DFT results

Formula  Symmetry  Case  Method  Remark  Result
monoclinic hafnium oxide  -  magnesium atom occupying a hafnium lattice site paired with a silicon atom occupying a hafnium lattice site (Mg_Hf–Si_Hf), charge -1, spin 1/2, about C1 symmetry, nucleus: Hf with 7 O at 2.00 to 2.26 Å, 2.2 Å from the atom with the most spin  DFT-HSE06  this charge is never the stable one  spin density integrated over the atom's Voronoi cell -0.015 electrons; spin-up minus spin-down s occupation in the atom's PAW sphere -0.001 electrons; p contribution to the site's PAW-sphere spin magnetisation -0.001 electrons; d-projected spin magnetization within the atom's PAW sphere -0.014 electrons
Ni2Al3  P-3m1  Zr on Ni's site  PBEsol on r2SCAN geometries  not checked against measurements  heat of solution of zirconium (references: bulk Zr and bulk Ni) 2.67 eV
hafnium  P63/mmc  La solute  PBEsol on r2SCAN geometries  the same calculation in r2SCAN missed its lab check on differences between solutes  equilibrium vacancy-mechanism diffusion activation energy Q, measured from its lowest-energy site 2.98 eV
4H-silicon carbide  -  sulfur atom occupying a carbon lattice site paired with the carbon self-interstitial (S_C–C_i), hexagonal C site, spin moment 1 μB in charge state +1 and 0 μB in charge state 0, metastable in charge state 0  DFT-HSE06  such values missed their lab check  relaxation energy in charge state +1, from the equilibrium geometry of charge state 0 0.58 eV; Huang–Rhys factor in charge state +1, starting from the geometry of charge state 0 14; effective phonon energy ħΩ in charge state +1, along the +1/0 configuration coordinate 36 meV; relaxation energy in charge state 0, from the equilibrium geometry of charge state +1 0.49 eV; Huang–Rhys factor in charge state 0, starting from the geometry of charge state +1 9.7; effective phonon energy ħΩ in charge state 0, along the +1/0 configuration coordinate 44 meV
low-cristobalite SiO2 (101) facet carrying trimethylsilyloxy groups at 2.4/nm² and OH at 2.4/nm²  -  C atom (in a molecule with no bond to the surface; bonded to H and 2 C; one of 5 alike) of intact adsorbed benzaldehyde, coverage 0.61 × 10¹⁴ cm⁻²  PBEsol ΔSCF on r2SCAN+rVV10 geometries  not checked against measurements; one of several forms of this termination; at best metastable, as a reacted form is lower  core-level C 1s binding-energy shift (relative to C bonded to H and 2 C in gaseous benzaldehyde, a mean over 5 such atoms) -0.53 eV
diamond-cubic Ge  Fd-3m  Sn on Ge's site next to interstitial H, at the measured lattice, charge 0, spin 1/2, about C3v symmetry, nucleus: Ge with 1 H at 1.64 Å, 3 Ge at 2.45 Å and 1 Sn at 2.84 Å, 2.84 Å from the atom with the most spin  PBEsol on HSE06 geometries  this charge is never the stable one; not a gapped ground state in this method; sensitive to the k-mesh  spin density integrated over the atom's Voronoi cell 0.018 electrons
surface step RhCl(CO)2* + B* → Rh(CO)2* + BCl* on the (100) face of rhodium  -  -  harmonic transition-state theory on r2SCAN+rVV10//rev-vdW-DF2  the same calculation in rev-vdW-DF2 missed its lab check on barriers  lg(kf/s⁻¹) at 200 °C, site-normalised, unit coverages 3.8; lg(kf/s⁻¹) at 300 °C, site-normalised, unit coverages 5.3; lg(kf/s⁻¹) at 400 °C, site-normalised, unit coverages 6.4; 300 °C reverse rate constant per site at unit coverages, log10(k/s⁻¹) 8.4
wurtzite AlN  P63mc  Be on Al's site next to C on N's site, in its lowest form at each charge  DFT-r2SCAN  the pair may not be bound; its two charges lie on unlike sites or axes; not checked against measurements  (1-/2-) level relative to the valence band maximum 2.40 eV; pressure coefficient of the (-1/-2) transition level relative to the valence band maximum 3 meV/GPa; d[EC − ε(-1/-2)]/dP 39 meV/GPa
initially bare α-Al2O3(0001), after replacing 10.2 O per nm² by S  -  surface area of 1.37 nm² per cell  RPBE//r2SCAN+rVV10  a rebuilt layer, which a real surface needn't reach  ΔE_vac vs. the unmodified surface (referenced to the potential deep in the slab) 2.21 eV
an extra O atom in amorphous W50Si20N30  -  mean over cells, most stable site half filled in equilibrium with ideal triplet O2 gas  PBEsol on rescaled r2SCAN geometries  not checked against measurements; a learned potential made the glass  gas pressure at 25 °C as log₁₀(p/bar) -97.5; gas pressure at 100 °C as log₁₀(p/bar) -75.9; gas pressure at 400 °C as log₁₀(p/bar) -37.8
W(110) with no preadsorbed species  -  band of the bend of CH bonded to two C and W (the lower in wavenumber of 2 such; 2 modes per cell) at the reacting site after the step RuCp2 → Ru(C5H5)* + C5H5*, in-plane cell area of 1.1 nm²  DFT-PBEsol  not checked against measurements; the product may have lower forms  out-of-plane IR intensity per cell 0.1 km/mol
amorphous phase of In-Ga-Zn-O with 3:1:1 cation stoichiometry  -  O atom (bonded to 3 In at 2.06 to 2.08 Å), quenched structure 5, no defects  r2SCAN with semicore states  such values missed their lab check; a learned potential made the glass  NQCC C_Q for ¹⁷O 3.13 MHz
a shorted capacitor of polar (Pca21) ZrO2 (111) between Ru(0001) electrodes  -  6 cation planes thick, hcp Ru strained to fit the film, abrupt single-domain model, polarization counted from cubic fluorite, with 1/2 O added and 1/2 H added for each outermost cation at its top interface, at the bottom electrode  PBEsol with a finer k-mesh on r2SCAN+rVV10 geometries  the same calculation in r2SCAN+rVV10 missed its lab check; includes any change in the interface's bonding  change in electron barrier height on polarisation reversal (pointing away from the electrode minus towards it) -0.17 eV
Si(110):H (1 H per top Si)  -  etch step (*Si)(*SiH)2Si(NH2) + HCl(g) → (*Si)(*SiH)SiCl(NH2) + *SiH2 (HCl breaking the Si-Si chain bond), simulation cell of 1.25 nm²  transition-state theory on r2SCAN+rVV10  this method missed its lab check on barriers  log base 10 of the number of barrier crossings per second per open site from the gas at 25 °C and 1 Torr -18.3; log base 10 of the number of barrier crossings per second per open site from the gas at 250 °C and 1 Torr -9.3; log base 10 of the number of barrier crossings per second per open site from the gas at 600 °C and 1 Torr -4.4; log₁₀[k(25 °C)/s⁻¹] for reaction from the adsorbed complex -14.6; log₁₀[k(250 °C)/s⁻¹] for reaction from the adsorbed complex -2.8; log₁₀[k(600 °C)/s⁻¹] for reaction from the adsorbed complex 3.5
monoclinic zirconia  -  selenium atom occupying an oxygen lattice site (Se_O), O site with Zr coordination number 3 and average bond distance 2.09 Å, supercell moment 0 μB for charge +8, 1 μB for charge +7  DFT-r2SCAN  it has rearranged away from the named sites; one charge is never the lowest (negative U); an unsure charge correction; such barriers missed their lab check, and real ones can be far lower  ΔEb for electron capture, q = +8 (classical, from potential energy curves along the configuration coordinate) 1.68 eV
niobium nitride  Fm-3m  relaxed [111] tensile loading at a fixed hydrostatic pressure of 4 GPa, with the pressurized crystal as the stress and strain reference  DFT-r2SCAN  in r2SCAN the structure is unstable, or nearly so, even before it's strained  volume change at 30% tensile strain 10.0 %; volume change at 32.5% tensile strain 11.3 %; volume change at 35% tensile strain 13.0 %; volume change at 37.5% tensile strain 14.8 %; volume change at 40% tensile strain 16.5 %; volume change at 42.5% tensile strain 18.3 %